First-principles data

| Crystal | Space group | System | Functional | Remark | Result |
|---|---|---|---|---|---|
| manganese rhodium sulfide MnRh2S4 | I4_1/amd, #141 | Mn-site Cu (Cu_{Mn}), 1 in 4 | PBEsol+U | - | total magnetic moment per cell 4 μ_B; largest single-site spin moment (m_max) 4.167 μ_B |
| cesium gold oxide Cs3AuO | P6_3/mmc, #194 | O-site N (N_{O}), 1 in 6 | PBEsol+SOC | - | total magnetic moment per cell 0.997 μ_B; largest single-site spin moment (m_max) 0.635 μ_B; max. abs. orbital moment on a single atom 0.000 μ_B |
| Ga7AlN8 | P3m1 | Mg substituting for Ga (site 2 of 7), 14.3% Mg | r²SCAN | - | total magnetic moment per cell 0.903 μ_B; largest single-site spin moment (m_max) 0.687 μ_B |
| LiInP2O7 | P2_1, #4 | neutral Li self-interstitial (Li_{i}), 44-atom cell | r²SCAN | - | total magnetic moment per cell 1 μ_B; largest single-site spin moment (m_max) 0.251 μ_B |
| CdGaNO | Pca21 | Hg substituting for Ga, 1 in 8 | r²SCAN | - | total magnetic moment per cell 1 μ_B; largest single-site spin moment (m_max) 0.470 μ_B |
| lead titanium tin oxide Pb2TiSnO6 | R3, #146 | Pb-site Al (Al_{Pb}) (site 2 of 2), 1 in 8 | GGA-PBEsol | doubtful: it relaxed to a cell whose proportions differ from the given one's by over 8% | total magnetic moment per cell 1 μ_B; largest single-site spin moment (m_max) 0.172 μ_B |
| pseudobrookite-type MgTi2O5 | - | Ti-site Sb (Sb_{Ti}), 1 in 12 | optPBE-vdW | - | total magnetic moment per cell 0.991 μ_B; largest single-site spin moment (m_max) 0.174 μ_B |
| CuMoO4-III | P-1 | Re substituting for Cu, 1 in 4 | mBEEF | not the ground state | total magnetic moment per cell 4 μ_B; largest single-site spin moment (m_max) 2.094 μ_B |